Computed values

PBEsol predicts that tetragonal K2HF (P4/mmm, No. 123) (+3% (110) biaxial strain, out-of-plane dimension fixed) has a directionally averaged hole effective mass (harmonic mean) of 1.279 m_e, a strain energy Es of 5.776 meV/atom and a mean in-plane stress σ∥ (positive = tensile) of 1.421 GPa.